When the (210) surface of WFeB in Pnma is calculated with r²SCAN, the ΔE_ads of undissociated H2 at the r²SCAN level is -0.60 eV. We ran r²SCAN on the (111) YNiB4 surface in I4/mmm and found that its ΔE_ads of undissociated H2 at the r²SCAN level is -0.18 eV. When the (101) YHf3N4 surface in C2/m is calculated with r²SCAN, the ΔE_ads of undissociated H2 at the r²SCAN level is -0.09 eV. We ran r²SCAN on the (112) Mn6AlGe surface in P4/mmm and found that its ΔE_ads of undissociated H2 at the r²SCAN level is -0.08 eV. We ran r²SCAN on the (110) B2 LaIn surface and found that its ΔE_ads of undissociated H2 at the r²SCAN level is -0.12 eV. We ran r²SCAN on the (100) SrGe3 surface in I4/mmm and found that its ΔE_ads of undissociated H2 at the r²SCAN level is -0.14 eV. When the (010) BaTa2O6 surface in Pbam is calculated with r²SCAN, the ΔE_ads of undissociated H2 at the r²SCAN level is -0.08 eV. We ran r²SCAN on the (001) surface of Th2Si3 in Imm2 and found that its ΔE_ads of undissociated H2 at the r²SCAN level is -0.13 eV. We ran r²SCAN on the (20-1) Y4Al2O9 surface in P2_1/c and found that its ΔE_ads of undissociated H2 at the r²SCAN level is -0.25 eV. We ran r²SCAN on the (10-1) K2Hf3Se6 surface in C2/m and found that its ΔE_ads of undissociated H2 at the r²SCAN level is -0.09 eV. When the (010) surface of MgRuO4 in P2/c is calculated with r²SCAN, the ΔE_ads of undissociated H2 at the r²SCAN level is -0.13 eV. When the (101) Ca2Cu2HfS5 surface in C2/m is calculated with r²SCAN, the ΔE_ads of undissociated H2 at the r²SCAN level is -0.22 eV. We ran r²SCAN on the (0001) Ti2IrGa3 surface in P6_3/mmc and found that its ΔE_ads of undissociated H2 at the r²SCAN level is -0.19 eV. When the (11-20) surface of HgCd4S5 in R3m is calculated with r²SCAN, the ΔE_ads of undissociated H2 at the r²SCAN level is -0.07 eV. We ran r²SCAN on the (110) AlAs surface and found that its ΔE_ads of undissociated H2 at the r²SCAN level is -0.06 eV. We ran r²SCAN on the (110) surface of thortveitite-type Sc2Ge2O7 in C2/m and found that its ΔE_ads of undissociated H2 at the r²SCAN level is -0.16 eV.